[PET-OMAD-S (machine-learned potential)] NbBC in P-6m2 (remark: doubtful: the cell and its end members may not have kept one structure): excess enthalpy over a mechanical mixture of P63/mmc NbB2 and P63/mmc NbC2 = -285.6 meV per atom
[r2SCAN] Sc4NiCu2Ga in R-3m, (11-20) surface, 4.5 Å film: avg. NN distance rNN = 2.582 Å, film thickness (nucleus to nucleus) = 2.582 Å, minimum atomic pair distance r_min = 2.473 Å
[LDA] Au6Ag2In in C2/m (remark: doubtful): DOS near EF (about ±0.2 eV) = 0.247 states/eV per atom
[r2SCAN+SOC] Pt3Al2 in P63/mmc, (0001) surface, 13.0 Å film: DOS near EF (about ±0.2 eV) = 0.349 states/eV per atom